Computed values

We ran rev-vdW-DF2 on an ordered monolayer of the phosphonic acid C4H11O3P (R-PO(OH)2 → RPO3H* + H*, R = butyl, H* on a surface anion) on bare monoclinic HfO2(001) (2.53 molecules per nm², 2 per cell) (remark: this kind of calculation missed its lab check; such tilts were far too large; protons moved, so the layer isn't quite the equation's product; includes a rearrangement of the surface) and found that its mean tilt of the tails from the surface normal is 55 degrees.
We ran rev-vdW-DF2 on an ordered monolayer of the thiol C12H10S (R-SH → RS* + ½ H2, R = biphenyl-4-yl) on pristine Cu(111) (molecules packed at 5.21 per nm², 2 to a cell) (remark: this kind of calculation missed its lab check; without the metal adatoms that real thiolates bind; such tilts were far too large) and found that its mean tilt of the tails from the surface normal is 8 degrees.
We ran rev-vdW-DF2 on an ordered monolayer of the thiol C11H22S (R-SH → RS* + H*, R = undec-10-enyl, H* on a surface anion) on clean (101) facet of anatase-phase TiO2 (molecules packed at 5.17 per nm², 2 to a cell) (remark: this kind of calculation missed its lab check; such tilts were far too large; protons moved, so the layer isn't quite the equation's product) and found that its mean tilt of the tails from the surface normal is 29 degrees.